Calculated properties

Q: What does HSE06@PBE give for Sn2SiGeC4 in P3m1 (superlattice, 1/1 stacking)?
A: The theoretical band gap E_g is 2.04 eV.

Q: What does SCAN give for ZnHgSSe in P3m1?
A: The m_e* is 0.06 m_0.

Task: estimate the DFT-PBE result for Ni2Co2Si3Ge in P1 (superlattice, 2/2 stacking).
Answer: density ρ 6.594 g cm⁻³, average nearest-neighbour interatomic distance 2.292 Å, unit-cell edge length a 5.279 Å, unit-cell edge length b 5.883 Å, lattice parameter c 6.359 Å and average bond length from Ni to its 10 closest atoms 2.535 Å

Task: estimate the PBE+D3(BJ) result for Rb2Li2SeS in P4mm (1 + 1 superlattice) (remark: doubtful: it includes the strain energy of another functional's geometry).
Answer: ΔH_f -1.28 eV atom⁻¹

Q: What does DFT-PBEsol give for LiRbSe in P4/nmm?
A: The direction-averaged hole mass m_h (harmonic mean) is 0.882 m_0.

Task: estimate the PET-OMat-S (machine-learned potential) result for SnCsIClBr in Pmmm (superlattice, 1/1 stacking).
Answer: Debye temperature from elastic constants 143.2 K

Q: What does GFN1-xTB (tight binding) give for ordered Sn0.25Si0.375Ge0.375 in Pm (superlattice, 1/1 stacking)?
A: The Voigt–Reuss–Hill shear modulus is 29.05 GPa, the E_VRH is 77.11 GPa and the maximum zone-centre phonon frequency ω_max of the modelled cell is 457.4 1/cm.

Task: estimate the DFT-PBE result for NbTaCN in P3m1 (superlattice, 2/2 stacking).
Answer: volume per atom 11.1 Å³/atom